Within TASK, missing O atom with Cl added, near the boundary of amorphous HfO2 on amorphous In2O3 (d_int = 1.0 Å (in a-HfO2, from interface #1)) (remark: one site in one model; shallow levels aren't counted; includes a wider rearrangement of the stack) is found to have a stable charge with the Fermi level at the VBM of amorphous In2O3 of 3 e and a stable charge with the Fermi level at the CBM of amorphous In2O3 of 1 e.